Computed values

Cl2 Cu2 P2 W1 in Fmm2, orthorhombic, 2D sheet, N = 2 layers; SevenNet-0+D3(BJ) (machine-learned potential); cleavage energy: 0.45 J/m2
Ba1 Cd1 Na2 Sb2 in Pmc2₁, orthorhombic; PBEsol; bulk modulus: 30 GPa
beta-lithium gallate; LDA (remark: doubtful: it includes the strain energy of another functional's geometry); formation energy: -2.22 eV/atom
Zn3SO2 in Cmc21, (110) surface, 10.2 Å film; PBEsol; electron affinity: 4.68 eV